We ran r2SCAN on K2BaMgAs2 (Pmc21) and found that its volume is 30.6 Å³/atom.

We ran r2SCAN on Y$_3$Ir$_2$ intermetallic (R-3) and found that its volume is 23.4 Å³/atom.

We ran r2SCAN on NaCl-type DyS and found that its volume is 20.8 Å³/atom.

When NaPd$_2$S$_3$ (sodium palladium sulfide) (P-3m1) is calculated with r2SCAN+rVV10, the volume is 19.8 Å³/atom.